low-density a-InGaZnO4 (ρ = 5.53 g/cm³), In atom (neighbours O at 2.07, 2.10, 2.27, 2.39 and 2.44 Å; nearest metal Zn at 3.14 Å; 2.1 Å from the defect) with the most spin in its sphere at an O vacancy with one H 2.1 Å away (charge 0; as H on metal; the missing O was bonded to 2 In and 1 Zn; the metals nearest to the vacant site are In at 2.1 Å, In at 2.1 Å, Zn at 2.4 Å, Zn at 3.6 Å and Zn at 3.6 Å) by HSE06 on r2SCAN geometries (remark: a learned potential made the glass; the structure isn't a minimum in HSE06; it may ionize in a larger cell; this form is never the stable one in HSE06) => net s spin on the atom (in its PAW sphere) 0.123 electrons, net p spin on the atom (in its PAW sphere) 0.059 electrons, net d spin on the atom (in its PAW sphere) 0.005 electrons